{"formula": "SrPdAu4", "sg": "P-6m2", "xc": "hybrid DFT (HSE06)", "remark": "doubtful", "DOS within ~0.4 eV of E_F [states/eV per atom]": 0.208}